HISS run on Si4O5N2 on (001)-oriented Si, Si dangling bond (backed by three Si, a centre of the Pb family) with N in place of the Si near the interface, located in Si, interface 1 at a distance of 0.9 Å (remark: one site in one model; shallow levels aren't counted) finished: stable defect charge state q from VBM to CBM of Si = 0.00 e
HSE06 run on near-interface Si dangling bond (back bonds: 2 N, 1 O) in Si2N2O on Si(001), 3.5 angstroms inside the Si2N2O (amorphous) from interface 1 (remark: one site in one model; shallow levels aren't counted) finished: stable defect charge state q from VBM to CBM of Si = 0.00 e
HSE06 run on O vacancy near the interface of HfO2/SiO2 on Si(001), 0.9 Å from the lower Si(001) interface (interface 4) into the amorphous SiO2, bonded to 2 Si atoms (remark: one site in one model; shallow levels aren't counted) finished: stable defect charge state q from VBM to CBM of Si = 0.00 e
HISS run on regular Si–Si linkage near the (001) Si/SiO2 interface (model #2), depth 0.7 Å in Si (interface 1), 1 O + 3 Si coordination (remark: one site in one model; shallow levels aren't counted) finished: stable defect charge state q from VBM to CBM of Si = 0.00 e
HSE06 run on three-coordinate N bonded to three Si atoms in place of a dangling-bond Si near the HfO2/Si(001) boundary, in the silicon layer, 0.7 Å away from interface 2 with HfO2, bottom (001) face (remark: one site in one model; shallow levels aren't counted) finished: stable defect charge state q from VBM to CBM of Si = 0.00 e
HISS run on interstitial H near the interface of Si3N4 on Si(001), 0.5 Å into the Si from interface 1, bonded to 1 N at charge +1, bonded to 2 Si at charge -1 (remark: one site in one model; shallow levels aren't counted) finished: stable defect charge state q from VBM to CBM of Si = 1 e
HISS run on an O vacancy near the interface of Hf0.5Zr0.5O2/SiO2 on Si(001), 0.4 Å into the amorphous SiO2 from interface 3, the second interface of SiO2 with Hf0.5Zr0.5O2, at a site bonded to 1 Hf + 1 Si + 1 Zr (remark: one site in one model; shallow levels aren't counted) finished: stable defect charge state q from VBM to CBM of Si = 0.00 e